Computed values

Ni adatom on Si-terminated fluorite NiSi2(311), unreconstructed, termination with the lowest surface energy / RPBE + transition-state theory with r2SCAN vibrations (remark: the same calculation in r2SCAN missed its lab check on pure metals' adatoms; its lowest form is Ni on Si's site plus Si adatom; which defect holds an off-stoichiometry is unsure; a lower path may exist; a lower form of the defect may exist; this ideal face wouldn't be stable in equilibrium) / log10 of the surface mass-transport diffusivity δD in cm³/s at 100 °C (along [0-11], stoichiometric crystal) -26.5 / log10 of the surface mass-transport diffusivity δD in cm³/s at 300 °C (along [0-11], stoichiometric crystal) -20.8 / log10 of the surface mass-transport diffusivity δD in cm³/s at 400 °C (along [0-11], stoichiometric crystal) -19.3
the Si adatom on Ir/Si-terminated MnP-type IrSi(010), ideal cut / PBEsol + transition-state theory with r2SCAN vibrations (remark: the same calculation in r2SCAN missed its lab check on pure metals' adatoms; the perfect crystal would probably distort at 0 K; this ideal face wouldn't be stable in equilibrium; the crystal distorts easily, so it may depend on the cell; may not be converged with the cell's size) / log10 of the surface mass-transport diffusivity δD in cm³/s at 100 °C (along [100], stoichiometric crystal) -31.3 / log10 of the surface mass-transport diffusivity δD in cm³/s at 300 °C (along [100], stoichiometric crystal) -24.0 / log10 of the surface mass-transport diffusivity δD in cm³/s at 400 °C (along [100], stoichiometric crystal) -22.0